monoclinic ordered TlBr0.8I0.2 in C2/m by EV93 => computed lowest direct bandgap 2.738 eV
fergusonite LuNbO4 in C2/c, -2% uniaxial strain along [010] by HSE06 => computed lowest direct bandgap 5.432 eV, hole conductivity effective mass (directional harmonic mean) 1.694 mₑ, strain energy per atom 3.243 meV per atom, uniaxial tensile stress (negative in compression) -4.448 GPa
Ag2BiSbO4 in C2 by evGW0@PBEsol => computed lowest direct bandgap 2.073 eV
rhombohedral ordered Mg0.8Zn0.2S in R3m, lattice fixed to that of Mg4ZnSe5 by sX-LDA => computed lowest direct bandgap 2.770 eV
trigonal K2Fr4ICl5 in P-3m1, pressurized to 2 GPa by SCAN+rVV10 => computed lowest direct bandgap 3.818 eV
triclinic C14H12O8S4 in P-1, uniaxially strained by -0.5% along [001] by DD-r2SCANH => computed lowest direct bandgap 2.784 eV
monoclinic C18H14N2S4 in P21/c, (100) biaxial strain, ε = -1% by r2SCAN+D3(BJ) => computed lowest direct bandgap 2.538 eV
cubic tin sulfide (SnS2) in Fd-3m by HSE06 => computed lowest direct bandgap 2.295 eV, hole conductivity effective mass (directional harmonic mean) 0.833 mₑ; vs expt.: SnS2 (CdI2 type (C6), P-3m1): smallest direct gap = 2.88 eV (direct transition, optical absorption)
tetragonal GeSe2 in P41212 by HSE06 => computed lowest direct bandgap 2.443 eV; vs expt.: GeSe2 (P21/c): band gap = 2.5 eV (crystalline)
tetragonal barium aluminum sulfide (BaAl2S4) in I422 by r2SCAN => computed lowest direct bandgap 4.273 eV; vs expt.: BaAl2S4 (cubic, Pa-3): band gap = 4.1 eV
Cs2Rb2KCuSb2 in R-3m by M06-HF => computed lowest direct bandgap 5.398 eV
rhombohedral Mg3HgS2Te2 in R3m by AK13 => computed lowest direct bandgap 1.683 eV